First-principles data

[r2SCAN meta-GGA] L12 Mn3Rh (space group Pm-3m): spin polarisation of the current = -49 %, lowest plasma frequency of any direction = 3.83 eV, highest plasma frequency of any direction = 3.83 eV, resistivity times mean free path = 16.8 10⁻¹⁶ Ω m², resistivity times mean free path, along the best axis = 16.8 10⁻¹⁶ Ω m², resistivity times mean free path, along the worst axis = 16.8 10⁻¹⁶ Ω m²
[r2SCAN meta-GGA] Fe2PdCu (space group I4/mmm): spin polarisation of the current = 52 %, lowest plasma frequency of any direction = 6.75 eV, highest plasma frequency of any direction = 7.03 eV, resistivity times mean free path = 8.0 10⁻¹⁶ Ω m², resistivity times mean free path, along the best axis = 7.9 10⁻¹⁶ Ω m², resistivity times mean free path, along the worst axis = 8.0 10⁻¹⁶ Ω m²
[r2SCAN meta-GGA] RbFeH3 (space group P6_3/mmc): spin polarisation of the current = 13 %, lowest plasma frequency of any direction = 0.29 eV, highest plasma frequency of any direction = 5.01 eV, resistivity times mean free path = 24.1 10⁻¹⁶ Ω m², resistivity times mean free path, along the best axis = 8.1 10⁻¹⁶ Ω m², root-mean-square Fermi velocity = 3.85 10⁵ m/s
[r2SCAN meta-GGA] Pd2FeSn (space group Fm-3m): spin polarisation of the current = 66 %, lowest plasma frequency of any direction = 6.19 eV, highest plasma frequency of any direction = 6.19 eV, resistivity times mean free path = 10.4 10⁻¹⁶ Ω m², resistivity times mean free path, along the best axis = 10.4 10⁻¹⁶ Ω m², resistivity times mean free path, along the worst axis = 10.4 10⁻¹⁶ Ω m²
[r2SCAN meta-GGA] Fe3Si (triiron silicide) (space group Pm-3m): spin polarisation of the current = 60 %, lowest plasma frequency of any direction = 5.58 eV, highest plasma frequency of any direction = 5.58 eV, resistivity times mean free path = 9.2 10⁻¹⁶ Ω m², resistivity times mean free path, along the best axis = 9.2 10⁻¹⁶ Ω m², resistivity times mean free path, along the worst axis = 9.2 10⁻¹⁶ Ω m²
[r2SCAN meta-GGA] Co3RhN (space group Pm-3m): spin polarisation of the current = -38 %, lowest plasma frequency of any direction = 4.25 eV, highest plasma frequency of any direction = 4.25 eV, resistivity times mean free path = 8.3 10⁻¹⁶ Ω m², resistivity times mean free path, along the best axis = 8.3 10⁻¹⁶ Ω m², resistivity times mean free path, along the worst axis = 8.3 10⁻¹⁶ Ω m²
[r2SCAN meta-GGA] L12 FePd3: spin polarisation of the current = 66 %, lowest plasma frequency of any direction = 5.62 eV, highest plasma frequency of any direction = 5.62 eV, resistivity times mean free path = 12.6 10⁻¹⁶ Ω m², resistivity times mean free path, along the best axis = 12.6 10⁻¹⁶ Ω m², resistivity times mean free path, along the worst axis = 12.6 10⁻¹⁶ Ω m²
[r2SCAN meta-GGA] LiMnSe2 (space group P4/mmm): spin polarisation of the current = 100 %, lowest plasma frequency of any direction = 3.94 eV, highest plasma frequency of any direction = 4.04 eV, resistivity times mean free path = 19.2 10⁻¹⁶ Ω m², resistivity times mean free path, along the best axis = 19.2 10⁻¹⁶ Ω m², resistivity times mean free path, along the worst axis = 19.3 10⁻¹⁶ Ω m²
[r2SCAN meta-GGA] awaruite (FeNi3): spin polarisation of the current = 72 %, lowest plasma frequency of any direction = 6.97 eV, highest plasma frequency of any direction = 6.97 eV, resistivity times mean free path = 8.2 10⁻¹⁶ Ω m², resistivity times mean free path, along the best axis = 8.2 10⁻¹⁶ Ω m², resistivity times mean free path, along the worst axis = 8.2 10⁻¹⁶ Ω m²
[r²SCAN+rVV10] Fe3GeTe2 (space group P63/mmc): spin polarisation of the current = 66 %, root-mean-square Fermi velocity = 4.62 10⁵ m/s, lowest plasma frequency of any direction = 2.11 eV, resistivity times mean free path = 22.5 10⁻¹⁶ Ω m², resistivity times mean free path, along the best axis = 17.4 10⁻¹⁶ Ω m², resistivity times mean free path, along the worst axis = 53.7 10⁻¹⁶ Ω m²
[r2SCAN meta-GGA] ZrCo3B2 (space group P6/mmm): spin polarisation of the current = 0.0 %, lowest plasma frequency of any direction = 2.96 eV, highest plasma frequency of any direction = 6.75 eV, resistivity times mean free path = 10.5 10⁻¹⁶ Ω m², resistivity times mean free path, along the best axis = 5.0 10⁻¹⁶ Ω m², resistivity times mean free path, along the worst axis = 23.0 10⁻¹⁶ Ω m²
[r2SCAN meta-GGA] FeCoAs (space group P-62m): spin polarisation of the current = 0.0 %, lowest plasma frequency of any direction = 0.89 eV, highest plasma frequency of any direction = 1.19 eV, resistivity times mean free path = 70.8 10⁻¹⁶ Ω m², resistivity times mean free path, along the best axis = 61.2 10⁻¹⁶ Ω m², resistivity times mean free path, along the worst axis = 102.6 10⁻¹⁶ Ω m²